First-principles data

Formula  Symmetry  System  Functional  Calculated VBM–CBM gap [eV]  observed
W2Mo3S6Se4  Cm  -  HISS+SOC  1.50  -
Zn3Se2Te  P63mc  (10-10) slab, 7.1 Å film  DFT-HSE06  2.37  -
ordered Sc0.2In0.8N  -  (100) thin film, about 7 Å thick ({310} on the underlying cubic axes), with Ga for the outermost In  DFT-HSE06  0.78  -
Ga2SSeTe  Cm  (010) slab, 7.8 Å film  HISS  2.97  -
Co2Ni3Cu  P-3m1  (0001) slab, 12.1 Å film  DFT-r2SCAN  0.00  -
HgS  C2  -  HSE06+D3(BJ)  2.05  HgS (red HgS, P3121): band gap 2.1 eV
TiCoAl  Cmcm  (001) slab, 10.0 Å film  HSE12s  0.00  -
SrHOBr  C2/m  (010) slab, 4.2 Å film  r2SCAN+D3(BJ)  4.90  -